Task: estimate the r2SCAN+rVV10 result for a vacuum-separated Hf0.5Zr0.5O2 (100) slab containing 6 cation planes and constructed from the non-centrosymmetric orthorhombic structure (space group Pca2_1) (polar axis c, Hf and Zr in alternate planes, with 1 × (3 O replaced by 2 N) on each face per 26 Å² cell) (remark: not checked against measurements).
Answer: change from the bulk in the spacing between cation layers 1 and 2 (counted from the polarization's positive face) -6.1 %, change from the bulk in the spacing between cation layers 2 and 3 (counted from the polarization's positive face) -1.2 %, change from the bulk in the spacing between cation layers 3 and 4 (counted from the polarization's positive face) 0.1 %, change from the bulk in the spacing between cation layers 4 and 5 (counted from the polarization's positive face) -1.1 % and change from the bulk in the spacing between cation layers 5 and 6 (counted from the polarization's positive face) -5.8 %

Task: estimate the LC-ωPBE-D3(BJ)/SMD//B3LYP-D4 with no outer waters result for the aqueous equilibrium [SiF4(OH)]⁻ + HF ⇌ [SiF5(H2O)]⁻ (remark: not checked against measurements, and ωB97M-V/SMD's mean absolute error on binding constants is 8.1 log units).
Answer: log10 of the equilibrium constant at 25 °C 3.7

Q: What does PBE0-D3(BJ)//ωB97X-D3(BJ) give for the gas-phase reaction NH3 + cyclo[OSiH2OSiH2OSiH2OSiH2] → NH2SiH2OSiH2OSiH2OSiH2OH (second reactant: a molecular model of a siloxane ring of four Si; surface modeled: silica) (remark: not checked against measurements)?
A: The activation enthalpy at 298 K (from separated reactants, singlet path) is 109.7 kJ/mol.

Q: What does r2SCAN+rVV10 give for a vacuum-separated HfO2 (001) slab containing 6 cation planes and constructed from the non-centrosymmetric orthorhombic structure (space group Pca2_1) (polar c axis, 1 O replaced by NH per 26 Å² cell on each surface, faces labeled by the as-cut polarization) (remark: not checked against measurements; the film left that phase as it relaxed, and what it became depends on the search)?
A: The mean bond length of NH bound to 2 cations (at the polarization's positive face) is 2.11 Å, the mean Bader charge of NH bound to 2 cations (at the polarization's positive face) is -1.17 e, the mean bond length of O bound to 2 cations (at the polarization's positive face) is 2.01 Å, the mean Bader charge of O bound to 2 cations (at the polarization's positive face) is -1.28 e, the mean bond length of O bound to 3 cations (at the polarization's positive face) is 2.05 Å and the mean Bader charge of O bound to 3 cations (at the polarization's positive face) is -1.28 e.

Q: What does scalar-relativistic r2SCAN give for a neutral Li atom interacting with a neutral K atom in vacuum (lowest unrestricted SCF solution located)?
A: The net number of unpaired spins (2 Å apart) is 0.00, the net number of unpaired spins (2.2 Å apart) is 0.00, the net number of unpaired spins (2.4 Å apart) is 0.00, the net number of unpaired spins (2.6 Å apart) is 0.00 and the net number of unpaired spins (2.8 Å apart) is 0.00.

Task: estimate the r2SCAN with HSE06 band edges result for the As_O defect in alpha-quartz GeO2 (P3_121, no. 152) (remark: an unsure finite-size correction; the host's gap may be too narrow; this method missed its lab check).
Answer: transition level above valence band (+5/+3) 1.22 eV, transition level below conduction band (+5/+3) 4.26 eV, transition level above valence band (+3/+1) 2.28 eV and transition level below conduction band (+3/+1) 3.20 eV

Q: What does LDA give for Be-substituted wurtzite Al0.75Sc0.25N, 6.25% on cation sites, with 2.08% of N sites vacant to compensate (fully relaxed, single Al33Sc12Be3N47 SQS)?
A: The longitudinal sound speed along c at open circuit is 9.05 km/s.

Task: estimate the r2SCAN with semicore states result for an O atom (bonded to 1 In and 2 Ga at 1.86 to 2.15 Å) in amorphous-phase InGaZnO4 (defect-free, melt-quenched sample 3) (remark: such values missed their lab check; a learned potential made the glass; the sign means little, as η is near 1).
Answer: quadrupole coupling C_Q of ¹⁷O -4.14 MHz